DFT results

Compound	Symmetry	System	Method	Four-phonon scattering fraction for heat-carrying phonons at room temperature (BTE, HSE06) [%]	MFP below which phonons contribute 50% of κ_lat at room temperature (HSE06, BTE) [nm]
orthorhombic Cr2SnTeO8	Cmmm, orthorhombic	temperature: 300	HSE06 hybrid DFT	3.0	112.1
Mo2O3	R-3c	temperature: 300	HSE06 hybrid DFT	19.4	15.2